First-principles data

## low-density non-crystalline InGaZnO4 (mass density 4.75 g/cm³), Zn atom (bonded to 4 O at 1.87 to 2.05 Å), sample 5, generated by quenching, no defect introduced
HSE06 on r2SCAN geometries results
remark: such values missed their lab check; a learned potential made the glass
quadrupole coupling C_Q of ⁶⁷Zn: 27.5 MHz

## Y_Hf–V_O complex at the 180° (100) domain wall in orthorhombic Pca2_1 HfO2, with the tetragonal pattern reversed and the polar layers in register, charge +1, defect at (0, 0, 0) and (0.25, -0.25, 0.25) of the non-polar parent's cell, 3-fold O site, one defect per 51 Å² of wall
r2SCAN on r2SCAN+rVV10 geometries results
remark: not checked against measurements; the defect changes its form as the wall passes; uncorrected for its images' field, which can attract the wall
size of its energy difference between the two domains: 0.015 eV

## Ti(NH2)Cl adsorbed on TiN(100) exposing both N and Ti atoms
rev-vdW-DF2 results
remark: this method missed its lab check
formation energy (against Ti(s), HCl(g), NH3(g) and H2(g)): -2.88 eV

## gas-phase reaction Nb2Br10 → 2 NbBr5
PBE0-D3(BJ) results
remark: not checked against measurements
dissociation enthalpy at 298 K: 55.1 kJ/mol
reaction entropy at 298 K and 1 bar: 194 J/(mol K)